Simulation summary

Formula	System	Method	Remark	Result
Im-3m Mo(100) on Cc BiScO3(010)	-	r2SCAN+rVV10 with HSE06 band edges	this method failed a lab check: a barrier's change between two metals on one substrate	electron barrier 1.20 eV; hole barrier 2.38 eV
GaAs–a-MgO<sub>0.86</sub>N<sub>0.1</sub> interface	-	dielectric-dependent PBE0	a learned potential made the glass; this method failed its lab check	calculated insulator gap 4.185 eV
I4/mmm In(110) on Cmcm TlI(111)	-	r2SCAN+rVV10	-	shortest distance across 3.52 Å; interface dipole -0.11 eV
ZrSiO<sub>4</sub>(100) deposited on TiO<sub>2</sub>(110) [P4<sub>2</sub>/mnm]	-	r2SCAN+rVV10 with HSE06 band edges	-	valence offset (film less substrate) -1.59 eV; conduction offset (film less substrate) 1.52 eV
Ia-3 Sc2O3(110) on F-43m BeS(110)	-	r2SCAN+rVV10 with HSE06 band edges	-	valence offset (film less substrate) -2.09 eV; conduction offset (film less substrate) -0.48 eV
Rh(110)/MgSiN<sub>2</sub>(010)	-	r2SCAN+rVV10	this method failed a lab check: work of separation	work of separation 2.37 J/m²
W in place of Ni at the interface of NiSi(001) on Si(001)	1.12×10¹⁴ per cm²	r²SCAN	the contact is strongly strained; a lone dopant may differ; an idealized interface; this method failed its lab check	segregation energy (from the interior of NiSi) -1.59 eV
4H-SiC–a-Hf<sub>0.5</sub>Sr<sub>0.5</sub>O<sub>1.09</sub>N<sub>0.27</sub> interface	-	r2SCAN with hybrid band edges	a learned potential made the glass	hole barrier 1.229 eV
HfO<sub>2</sub>(001) [Pbca]/AlF<sub>3</sub>(01-12)	-	r2SCAN+rVV10	-	work of separation 1.88 J/m²; shortest distance across 1.82 Å; interface dipole -1.37 eV
bilayer with In2Se3-oct on top of MoS<sub>2</sub>	-	HSE06 with r2SCAN's spin-orbit shift	-	calculated lower sheet's gap 2.074 eV; calculated upper sheet's gap 1.504 eV
interface between Ir(111) and BaWO<sub>4</sub>(101)	-	r2SCAN+rVV10	-	spacing 2.29 Å
film of Sr on GaSb(110)	-	r2SCAN with HSE06 band edges	this method failed a lab check: a barrier's change between two contacts on one III–V crystal; this method failed a lab check: a barrier's change between two nitrides or other such compounds on Si or Ge	electron barrier 0.44 eV; hole barrier 0.10 eV